DFT results

[r2SCAN] Sc3GaGe [No. 221]: computed band gap = 0.00 eV
[TPSS] FeGeSi [No. 69]: density of states within about 0.4 eV of the Fermi level = 0.384 states/eV per atom, largest spin moment on one atom = 1.184 μB
[PBE] WMoO5 [No. 38], -1.5% biaxial strain in the (100) plane: lattice constant a = 3.818 Å, lattice constant b = 3.721 Å, lattice constant c = 12.88 Å, density = 6.530 g/cm³, mean distance to the nearest neighbour = 1.894 Å, shortest distance from Mo to its first shell of neighbours = 1.872 Å
[PBE] B2 CoFe [No. 221] (remark: doubtful): density of states within about 0.2 eV of the Fermi level = 0.719 states/eV per atom